{"formula": "orthorhombic Sr4BiAs", "sg": "Cmcm", "xc": "DFT-HSE06", "volume [Å³ per atom]": 36.5}